First-principles data

1. Ni6SbS2 in I4mm: MACE-MPA-0 (machine-learned potential) lowest optical phonon at the zone centre (negative if imaginary) 28.87 cm⁻¹
2. CdMgTe2 in P3m1: PBEsol lowest optical phonon at the zone centre (negative if imaginary) 31.48 cm⁻¹
3. Zn2Ge2N3Cl3 in R3: PET-OMAD-S (machine-learned potential) lowest optical phonon at the zone centre (negative if imaginary) 71.12 cm⁻¹
4. Ni4PtCoFe2 in Pmm2: MACE-MPA-0 (machine-learned potential) lowest optical phonon at the zone centre (negative if imaginary) 115.4 cm⁻¹